First-principles data

crystal & space group & system & functional & remark & result \\
\hline
ZrSiO4 & I41/amd & F on O's site next to interstitial H, charge +1, spin 1/2, about C1 symmetry, nucleus: O with 1 Si at 1.61 Å and 2 Zr at 2.21 to 2.23 Å, 2.21 Å from the atom with the most spin & PBEsol on HSE06 geometries & this charge is never the stable one & ¹⁷O hyperfine coupling (Axx + Ayy + Azz)/3 3.75 MHz; anisotropic ¹⁷O hyperfine coupling constant b (A∥ = a + 2b) -0.77 MHz; Voronoi spin population of the atom 0.025 electrons \\
monoclinic HfO₂ & P2₁/c, #14 & pair made of a substitutional Lu impurity at the Hf site and a substitutional Ta impurity at the Hf site, charge -1, spin 1/2, about C1 symmetry, nucleus: Hf with 7 O at 2.06 to 2.25 Å, 3.43 Å from the atom with the most spin & hybrid DFT (HSE06) & hardly checked against measurements for such a metal; the isotropic part lacks core polarization & smallest-magnitude principal value of the ¹⁷⁷Hf hyperfine tensor 10.6 MHz; principal component of A(¹⁷⁷Hf) with the second-largest magnitude 10.9 MHz; ¹⁷⁷Hf principal hyperfine coupling constant (largest in magnitude) 11.6 MHz \\
monoclinic ZrO₂ & - & pair made of a substitutional Mg impurity at the Zr site and a substitutional Mg impurity at the Zr site, charge -2, atom: Mg with 7 O at 2.03 to 2.34 Å, part of the defect & DFT (r2SCAN) & - & net Bader charge on Mg in the ground state 1.71 e \\
hexagonal SiC & P6₃mc, #186 & Si on C's site at the C core of the basal 90° Shockley partial, 4H polytype, Burgers vector 1/3⟨1-100⟩, line along ⟨11-20⟩, glide plane (0001), core structure: glide set, with the single-period reconstruction, one defect per 12.3 Å of line & HSE06 on r2SCAN geometries & the same calculation in r2SCAN missed its lab check in Si; the clean core has a lower form, which was corrected for & segregation energy to the dislocation for charge state 0, sign chosen so that positive means attraction 2.41 eV; segregation energy to the dislocation for charge state +1, sign chosen so that positive means attraction 2.96 eV \\
cubic Y2O3 & Ia-3 & F on O's site next to a vacancy of Y, charge -1, spin 1/2, on the Y site with 6 O at a mean 2.28 Å, about C1 symmetry, nucleus: Y with 6 O at 2.23 to 2.32 Å, 2.3 Å from the atom with the most spin & hybrid DFT (HSE06) & this charge is never the stable one & Voronoi spin population of the atom -0.006 electrons; integrated s spin density inside the atomic PAW sphere -0.001 electrons; p contribution to the site's PAW-sphere spin magnetisation -0.004 electrons; d-projected spin magnetization within the atom's PAW sphere -0.008 electrons; f-orbital spin population in the atom's PAW sphere 0.001 electrons \\
P42/nmc-phase ZrO₂ whose cation sites are 12.5% Y and whose O sites are 3.12% vacant, the vacancies compensating the dopant & - & in-plane lattice fixed to the polar phase's (001) plane at -2% biaxial strain, most stable orientation of this phase, one Zr₂₈Y₄O₆₂ special quasirandom structure & r2SCAN+rVV10 & - & Y effective coordination number 7.8; d_mean(Y), bond length 2.321 Å; Zr effective coordination number 6.8; d_mean(Zr), bond length 2.151 Å; O effective coordination number 3.5; d_mean(O), bond length 2.168 Å \\
conversion of [Hg(C₂H₇NO)(H₂O)₃]²⁺ to [Hg(C₂H₇NO)₂]²⁺ in water with uptake of one C₂H₇NO and loss of 3 H₂O & - & ligand, in any protonation state: ethanolamine & ωB97M-V/SMD//B3LYP-D4 with 12 explicit outer waters plus a DLPNO-CCSD(T) correction found without them & the same calculation in ωB97M-V/SMD missed its lab check; the method's mean absolute error on like measurements is 2.3 log units & lg K for complex formation at 25 °C 12.3 \\
B4 ZnO & - & substitutional Rh impurity at the Zn site, energetically preferred configuration in each charge state & DD-r2SCAN & not checked against measurements & relaxation volume for q = +2, EF at the VBM 9.9 Å³; relaxation volume ΔV_rel of the +2 charge state, Fermi energy at the conduction band edge 14.8 Å³; linear strain dependence of the formation energy under in-plane biaxial tension on (001), defect charge +2, Fermi level pinned at the valence band edge -188 meV/%; strain derivative of the defect formation energy for uniaxial stress along [100] (tensile strain positive), charge state +2, EF at the VBM, minimum over defect orientations -91 meV/%; max. dE_f/dε over orientations (uniaxial stress ∥ [100], tensile ε > 0, q = +2, EF = E_VBM) -31 meV/% \\
cubic GaAs & - & interstitial Fe, energetically preferred configuration in each charge state & DFT (r2SCAN) & - & relaxation volume for q = +2, EF at the VBM 15.6 Å³; relaxation volume ΔV_rel of the +2 charge state, Fermi energy at the conduction band edge 51.1 Å³; linear strain dependence of the formation energy under in-plane biaxial tension on (001), defect charge +2, Fermi level pinned at the valence band edge -81 meV/%; strain derivative of the defect formation energy for uniaxial stress along [110] (tensile strain positive), charge state +2, EF at the VBM, minimum over defect orientations -45 meV/%; max. dE_f/dε over orientations (uniaxial stress ∥ [110], tensile ε > 0, q = +2, EF = E_VBM) -35 meV/% \\
bixbyite In₂O₃ & Ia-3, #206 & substitutional Te impurity at the O site, net magnetization 1 μB (q = +5), 0 μB (q = +4) & DD-r2SCAN + one-dimensional multiphonon theory with HSE06 coupling & one charge is never the lowest (negative U); it has rearranged away from the named sites; an unsure charge correction; from an extrapolated curve; other routes probably dominate; depends on where the coupling is taken; such values missed their lab check badly, and real capture can be far faster & direct nonradiative multiphonon electron capture cross section at room temperature, initial charge state +5 3.2e-20 cm² \\
Ge dangling bond (backed by three Ge) with added F near the interface of GeO2 on Ge(001) (model 2) & - & 0.0 Å deep in Ge, measured from interface 2 & hybrid DFT (HSE06) & one site in one model; the site was built around H, so may be tight; a lower structure may be missing; not checked against measurements & BE w.r.t. interstitial F at 8.8 Å into Ge (BE > 0 if bound, EF = E_VBM of Ge) 1.84 eV; energy released on capture of an interstitial F atom from 8.8 Å inside the Ge with the Fermi level midway between the VBM and CBM of Ge 1.41 eV; BE vs. interstitial F at depth 8.8 Å in Ge (EF at Ge CB edge, positive = bound) 0.74 eV \\
H_i defect in amorphous Sn-Zn oxide, cation ratio Sn:Zn = 1:2 & - & independent structural model 5 with 154 atoms & DD-PBE0 & a learned potential made the glass; the activation energy is too high, to judge by measurements on In-Ga-Zn oxides & percolation threshold energy for long-range hopping above the most stable site, charge state +1 1.23 eV \\